First-principles data

Compound & Space group & System & Theory & Remark & Result \\
\hline
Co$_{3}$Pd$_{2}$ intermetallic & P4/mmm & - & EAM (force field) & - & bulk modulus 188 GPa \\
Hf$_{2}$MoCo$_{6}$Al$_{3}$ intermetallic & P4/mmm & +1.2% isotropic strain within the (001) plane & MACE-MPA-0 (machine-learned potential) & doubtful: it relaxed to a cell whose proportions differ from the given one's by over 8% & volume 13.4 Å³ per atom \\